Calculated properties

DFT (r2SCAN) predicts that Sc₉SbGe₆ [P3̄1m] (far pair) has a shortest Sb···Sb pair distance d_min of 4.651 Å.